First-principles data

- free-standing rs-AlN(100) (bulk space group Fm-3m, thickness of 6 cation layers), bare: r2SCAN+rVV10 (remark: not checked against measurements) average metal–nitrogen bond distance for surface N bonded to 5 cations 2.02 Å, mean Bader charge qB of μ_5-N at the surface -2.43 e
- free-standing rs-MgO(100) (bulk space group Fm-3m, thickness of 8 cation layers), 2×2 cell, with 1 × (3 O replaced by 2 N) on each face per 35 Å² cell: r2SCAN+rVV10 (remark: not checked against measurements) average metal–nitrogen bond distance for surface N bonded to 5 cations 2.12 Å, mean Bader charge qB of μ_5-N at the surface -2.33 e, average metal–oxygen bond distance for surface O bonded to 5 cations 1.96 Å, mean Bader charge qB of μ_5-O at the surface -1.67 e